DFT results

Calculations on Ra2CuSbF2 in P63/mmc with DFT (PBEsol) yield an energy of formation of -2.15 eV/atom. Calculations on tetragonal Zr2NiSi2 in I4/mmm, No. 139 with r2SCAN meta-GGA yield a net moment of 0.00 μB/atom. With HSE06 hybrid DFT, we obtain for KTlCl2 in P4/mmm a theoretical least direct gap of 4.60 eV. With DD-r2SCANH with spin-orbit coupling, we obtain for tetragonal Na2CdO2 in I4/mmm, No. 139 a theoretical band gap of 3.89 eV. Calculations on orthorhombic CsKAsP2 in Fmmm, No. 69 with r2SCAN+rVV10 yield a net moment of 0.00 μB/atom. Calculations on tetragonal AcAu5In in I-4m2, No. 119 with DFT (PBEsol) yield a coherence length without defects of 1115 nm, a product of λ and the phonons' mean square energy of 38 meV², a London penetration depth without defects of 49 nm and a logarithmic mean energy of the phonons that couple of 7.2 meV. Calculations on cubic NaPdAg in F-43m, No. 216 with r2SCAN meta-GGA yield a net moment of 0.00 μB/atom. Calculations on tetragonal La2Ir2Si2I in I4/mmm, No. 139 with r2SCAN+rVV10 yield a volume of 23.9 Å³/atom. Calculations on hexagonal Zr7Sb in P-6m2, No. 187 with r2SCAN+rVV10 yield a volume of 22.5 Å³/atom. With an optimally tuned hybrid (PBE-based), we obtain for tetragonal Li2TiGeB2O8 in I-4, No. 82 a tuned share of exact exchange at short range of 32.0 % and a spread of the Wannier function that it's tuned on of 1.82 Å². Calculations on tetragonal CsCdIBr2 in P4/mmm, No. 123 with r2SCAN+rVV10, averaged at 300 K yield a mean hole mass of 1.21 mₑ. With r2SCAN, on the structure from r2SCAN, of the electrons alone, at long wavelengths, we obtain for triclinic Tc13ZnSi21P in P-1, No. 2 a refractive index in r2SCAN of 4.643 and a birefringence in r2SCAN of 0.422.